At the r2SCAN-D4/SMD//B3LYP-D4 level, the aqueous reaction H2O + SiH2(OH)(SiH2SiH3) → SiH2(OH)2 + Si2H6 (undissociated molecules at 1 mol/L in pure water, no explicit solvent) (remark: checked against only a few measurements) shows a change in Gibbs energy on reaction at 25 °C of -107.4 kJ mol⁻¹.

According to PBE0-D3(BJ)/SMD//B3LYP-D4, the aqueous-phase reaction between SiF(NHSiH<sub>3</sub>)<sub>3</sub> and H<sub>3</sub>PO<sub>4</sub> giving SiF(NHSiH<sub>3</sub>)<sub>2</sub>(OP(O)(OH)<sub>2</sub>) and SiH<sub>3</sub>(NH<sub>2</sub>) (undissociated molecules at 1 mol/L in pure water, no explicit solvent) (remark: checked against only a few measurements) has a change in Gibbs energy on reaction at 25 °C of -25.2 kJ mol⁻¹.

At the r2SCAN-D4/SMD//B3LYP-D4 level, the aqueous reaction with reactants H<sub>2</sub>O<sub>2</sub> and Si(OH)<sub>3</sub>(OSiF<sub>3</sub>) and products SiF<sub>3</sub>(OOH) and Si(OH)<sub>4</sub> (undissociated molecules at 1 mol/L in pure water, no explicit solvent) (remark: checked against only a few measurements) shows a change in Gibbs energy on reaction at 25 °C of 38.2 kJ mol⁻¹.

At the LC-ωPBE-D3(BJ)/SMD//B3LYP-D4 level, the aqueous reaction HF + [Si(OH)3(OGa(OH)3)]⁻ → Si(OH)4 + [GaF(OH)3]⁻ (undissociated molecules at 1 mol/L in pure water, no explicit solvent) (remark: checked against only a few measurements; the continuum hydrates HF too weakly; continuum solvation is poor at so high a charge) shows a change in Gibbs energy on reaction at 25 °C of -34.6 kJ mol⁻¹.

At the LC-ωPBE-D3(BJ)/SMD//B3LYP-D4 level, the aqueous reaction with reactants H<sub>2</sub>O<sub>2</sub> and GeHF<sub>2</sub>(GeH<sub>3</sub>) and products H<sub>2</sub>O and GeHF<sub>2</sub>(OGeH<sub>3</sub>) (undissociated molecules at 1 mol/L in pure water, no explicit solvent) (remark: checked against only a few measurements) shows a change in Gibbs energy on reaction at 25 °C of -366.9 kJ mol⁻¹.

According to DLPNO-CCSD(T)/CBS//B3LYP-D4 plus ωB97M-V/SMD solvation, the aqueous reaction HCl + GeH2(GeH3)2 → GeHCl(GeH3)2 + H2 (undissociated molecules at 1 mol/L in pure water, no explicit solvent) (remark: checked against only a few measurements) has a change in Gibbs energy on reaction at 25 °C of -48.8 kJ mol⁻¹.

According to ωB97M-V/C-PCM//B3LYP-D4, the aqueous reaction H3PO4 + In(OH)2(OGa(OH)2(H2O))(H2O) → P(O)(OH)2(OIn(OH)2(H2O)) + Ga(OH)3(H2O) (undissociated molecules at 1 mol/L in pure water, no explicit solvent) (remark: checked against only a few measurements) has a change in Gibbs energy on reaction at 25 °C of 4.4 kJ mol⁻¹.

At the r2SCAN-D4/SMD//B3LYP-D4 level, the aqueous reaction HOOCCOOH + Si(OH)3(OAl(OH)2(H2O)) → Al(OH)2(OC(O)(C(O)(OH)))(H2O) + Si(OH)4 (undissociated molecules at 1 mol/L in pure water, no explicit solvent) (remark: checked against only a few measurements) shows a change in Gibbs energy on reaction at 25 °C of -7.0 kJ mol⁻¹.

According to LC-ωPBE-D3(BJ)/SMD//B3LYP-D4, the aqueous reaction Si(CH3)2(NH2)(NHSiH3) + HF → SiF(CH3)2(NH2) + SiH3(NH2) (undissociated molecules at 1 mol/L in pure water, no explicit solvent) (remark: checked against only a few measurements; the continuum hydrates HF too weakly) has a change in Gibbs energy on reaction at 25 °C of -82.8 kJ mol⁻¹.

According to LC-ωPBE-D3(BJ)/SMD//B3LYP-D4, the aqueous reaction with reactants HCl and Si(OH)(OSiH<sub>3</sub>)<sub>3</sub> and products H<sub>2</sub>O and SiCl(OSiH<sub>3</sub>)<sub>3</sub> (undissociated molecules at 1 mol/L in pure water, no explicit solvent) (remark: checked against only a few measurements) has a change in Gibbs energy on reaction at 25 °C of 7.4 kJ mol⁻¹.

At the ωB97M-V/SMD//B3LYP-D4 level, the aqueous reaction with reactants H<sub>2</sub>O and InCl<sub>2</sub>(PH<sub>2</sub>)(H<sub>2</sub>O) and products PH<sub>3</sub> and InCl<sub>2</sub>(OH)(H<sub>2</sub>O) (undissociated molecules at 1 mol/L in pure water, no explicit solvent) (remark: checked against only a few measurements) shows a change in Gibbs energy on reaction at 25 °C of 31.1 kJ mol⁻¹ and an electronic energy change of the reaction of 47.7 kJ mol⁻¹.

At the ωB97M-V/C-PCM//B3LYP-D4 level, the aqueous reaction with reactants HF and GeH<sub>2</sub>(GeH<sub>3</sub>)<sub>2</sub> and products GeH<sub>2</sub>F(GeH<sub>3</sub>) and GeH<sub>4</sub> (undissociated molecules at 1 mol/L in pure water, no explicit solvent) (remark: checked against only a few measurements) shows a change in Gibbs energy on reaction at 25 °C of -20.6 kJ mol⁻¹.

According to ωB97M-V/SMD//B3LYP-D4, the aqueous reaction HF + H8N4Si2 (SMILES N[Si]1(N)N[SiH2]N1) → SiF(NH2)2(NHSiH2NH2) (undissociated molecules at 1 mol/L in pure water, no explicit solvent) (remark: checked against only a few measurements; the continuum hydrates HF too weakly) has a change in Gibbs energy on reaction at 25 °C of -131.6 kJ mol⁻¹ and an electronic energy change of the reaction of -168.6 kJ mol⁻¹.

According to LC-ωPBE-D3(BJ)/SMD//B3LYP-D4, the aqueous reaction with reactants H<sub>2</sub>O and GeH<sub>2</sub>F(GeH<sub>3</sub>) and products H<sub>2</sub> and GeHF(OH)(GeH<sub>3</sub>) (undissociated molecules at 1 mol/L in pure water, no explicit solvent) (remark: checked against only a few measurements) has a change in Gibbs energy on reaction at 25 °C of -14.3 kJ mol⁻¹.

According to r2SCAN-D4/SMD//B3LYP-D4, the aqueous reaction with reactants H<sub>2</sub>O and GeF(OH)<sub>3</sub> and products HF and Ge(OH)<sub>4</sub> (undissociated molecules at 1 mol/L in pure water, no explicit solvent) (remark: checked against only a few measurements; the continuum hydrates HF too weakly) has a change in Gibbs energy on reaction at 25 °C of 23.5 kJ mol⁻¹.

At the PBE0-D3(BJ)/SMD//B3LYP-D4 level, the aqueous reaction with reactants H<sub>2</sub>O and Si(OH)<sub>3</sub>(CH<sub>2</sub>OH) and products CH<sub>3</sub>OH and Si(OH)<sub>4</sub> (undissociated molecules at 1 mol/L in pure water, no explicit solvent) (remark: checked against only a few measurements) shows a change in Gibbs energy on reaction at 25 °C of -114.0 kJ mol⁻¹.

According to PBE0-D3(BJ)/SMD//B3LYP-D4, the reaction between H<sub>2</sub>O and Hf(OH)<sub>3</sub>(OHf(OH)<sub>3</sub>) in water yielding two equivalents of Hf(OH)<sub>4</sub> (undissociated molecules at 1 mol/L in pure water, no explicit solvent) (remark: checked against only a few measurements) has a change in Gibbs energy on reaction at 25 °C of 6.4 kJ mol⁻¹.

At the r2SCAN-D4/SMD//B3LYP-D4 level, the aqueous reaction SiF2(OSiH3)2 + NH3 → SiF2(NH2)(OSiH3) + SiH3(OH) (undissociated molecules at 1 mol/L in pure water, no explicit solvent) (remark: checked against only a few measurements) shows a change in Gibbs energy on reaction at 25 °C of 42.3 kJ mol⁻¹.

According to LC-ωPBE-D3(BJ)/SMD//B3LYP-D4, the aqueous reaction HF + Si(OH)3(NHSiF3) → SiF4 + Si(OH)3(NH2) (undissociated molecules at 1 mol/L in pure water, no explicit solvent) (remark: checked against only a few measurements; the continuum hydrates HF too weakly) has a change in Gibbs energy on reaction at 25 °C of -37.7 kJ mol⁻¹.

At the ωB97M-V/C-PCM//B3LYP-D4 level, the reaction in water with NH<sub>3</sub> and Si(OH)<sub>3</sub>(OSiF(OH)<sub>2</sub>) as reactants and SiF(OH)<sub>2</sub>(NH<sub>2</sub>) and Si(OH)<sub>4</sub> as products (undissociated molecules at 1 mol/L in pure water, no explicit solvent) (remark: checked against only a few measurements) shows a change in Gibbs energy on reaction at 25 °C of 49.0 kJ mol⁻¹.

At the ωB97M-V/C-PCM//B3LYP-D4 level, the aqueous reaction HCl + Ge(OH)3(NH2) → NH3 + GeCl(OH)3 (undissociated molecules at 1 mol/L in pure water, no explicit solvent) (remark: checked against only a few measurements) shows a change in Gibbs energy on reaction at 25 °C of -48.3 kJ mol⁻¹.

According to LC-ωPBE-D3(BJ)/SMD//B3LYP-D4, the aqueous reaction with reactants H<sub>2</sub>O and In(OH)<sub>2</sub>(AsH<sub>2</sub>)(H<sub>2</sub>O) and products AsH<sub>3</sub> and In(OH)<sub>3</sub>(H<sub>2</sub>O) (undissociated molecules at 1 mol/L in pure water, no explicit solvent) (remark: checked against only a few measurements) has a change in Gibbs energy on reaction at 25 °C of 35.0 kJ mol⁻¹.

According to DLPNO-CCSD(T)/CBS//B3LYP-D4 plus ωB97M-V/SMD solvation, the aqueous reaction with reactants HF and SiF(OH)<sub>2</sub>(NHSiH<sub>3</sub>) and products SiH<sub>3</sub>(NH<sub>2</sub>) and SiF<sub>2</sub>(OH)<sub>2</sub> (undissociated molecules at 1 mol/L in pure water, no explicit solvent) (remark: checked against only a few measurements; the continuum hydrates HF too weakly) has a change in Gibbs energy on reaction at 25 °C of -65.1 kJ mol⁻¹.

At the ωB97M-V/C-PCM//B3LYP-D4 level, the aqueous reaction with reactants H<sub>2</sub>O<sub>2</sub> and Te(GeH<sub>3</sub>)(GeH<sub>2</sub>OH) and products H<sub>2</sub>O and Te(GeH<sub>3</sub>)(OGeH<sub>2</sub>OH) (undissociated molecules at 1 mol/L in pure water, no explicit solvent) (remark: checked against only a few measurements) shows a change in Gibbs energy on reaction at 25 °C of -223.9 kJ mol⁻¹.

At the LC-ωPBE-D3(BJ)/SMD//B3LYP-D4 level, the aqueous reaction with reactants HOCl and GeH<sub>2</sub>(SiH<sub>3</sub>)<sub>2</sub> and products HCl and GeH<sub>2</sub>(SiH<sub>3</sub>)(OSiH<sub>3</sub>) (undissociated molecules at 1 mol/L in pure water, no explicit solvent) (remark: checked against only a few measurements) shows a change in Gibbs energy on reaction at 25 °C of -330.9 kJ mol⁻¹.

According to ωB97M-V/SMD//B3LYP-D4, the aqueous reaction with reactants H<sub>2</sub>O and SiH<sub>3</sub>(GeH<sub>3</sub>) and products SiH<sub>2</sub>(OH)(GeH<sub>3</sub>) and H<sub>2</sub> (undissociated molecules at 1 mol/L in pure water, no explicit solvent) (remark: checked against only a few measurements) has a change in Gibbs energy on reaction at 25 °C of -49.7 kJ mol⁻¹ and an electronic energy change of the reaction of -37.5 kJ mol⁻¹.

At the DLPNO-CCSD(T)/CBS//B3LYP-D4 plus ωB97M-V/SMD solvation level, the aqueous reaction H2O2 + SiH2(OH)(SiH2OH) → H2O + SiH2(OH)(OSiH2OH) (undissociated molecules at 1 mol/L in pure water, no explicit solvent) (remark: checked against only a few measurements) shows a change in Gibbs energy on reaction at 25 °C of -580.9 kJ mol⁻¹.

At the PBE0-D3(BJ)/SMD//B3LYP-D4 level, the aqueous reaction with reactants H<sub>2</sub>O<sub>2</sub> and In(OH)<sub>2</sub>(AsH<sub>2</sub>)(H<sub>2</sub>O) and products H<sub>2</sub>O and In(OH)<sub>2</sub>(OAsH<sub>2</sub>)(H<sub>2</sub>O) (undissociated molecules at 1 mol/L in pure water, no explicit solvent) (remark: checked against only a few measurements) shows a change in Gibbs energy on reaction at 25 °C of -246.2 kJ mol⁻¹.

According to ωB97M-V/C-PCM//B3LYP-D4, the aqueous reaction with reactants HF and Si(OH)<sub>3</sub>(CH<sub>2</sub>SiH<sub>3</sub>) and products SiH<sub>3</sub>(CH<sub>3</sub>) and SiF(OH)<sub>3</sub> (undissociated molecules at 1 mol/L in pure water, no explicit solvent) (remark: checked against only a few measurements) has a change in Gibbs energy on reaction at 25 °C of -133.5 kJ mol⁻¹.

According to LC-ωPBE-D3(BJ)/SMD//B3LYP-D4, the aqueous-phase reaction between H<sub>3</sub>PO<sub>4</sub> and Si(OH)<sub>2</sub>(NHSiH<sub>3</sub>)(CH<sub>2</sub>SiH<sub>3</sub>) giving Si(OH)<sub>2</sub>(CH<sub>2</sub>SiH<sub>3</sub>)(OP(O)(OH)<sub>2</sub>) and SiH<sub>3</sub>(NH<sub>2</sub>) (undissociated molecules at 1 mol/L in pure water, no explicit solvent) (remark: checked against only a few measurements) has a change in Gibbs energy on reaction at 25 °C of -34.7 kJ mol⁻¹.

According to r2SCAN-D4/SMD//B3LYP-D4, the formation of Si(OH)<sub>3</sub>(OP(O)(OH)<sub>2</sub>) and SiH<sub>3</sub>(NHSiH<sub>3</sub>) from Si(OH)<sub>3</sub>(N(SiH<sub>3</sub>)<sub>2</sub>) and H<sub>3</sub>PO<sub>4</sub> in water (undissociated molecules at 1 mol/L in pure water, no explicit solvent) (remark: checked against only a few measurements) has a change in Gibbs energy on reaction at 25 °C of -34.7 kJ mol⁻¹.

According to LC-ωPBE-D3(BJ)/SMD//B3LYP-D4, the aqueous reaction with reactants SiF(SiH<sub>3</sub>)<sub>3</sub> and H<sub>2</sub>O and products HF and Si(OH)(SiH<sub>3</sub>)<sub>3</sub> (undissociated molecules at 1 mol/L in pure water, no explicit solvent) (remark: checked against only a few measurements; the continuum hydrates HF too weakly) has a change in Gibbs energy on reaction at 25 °C of 29.7 kJ mol⁻¹.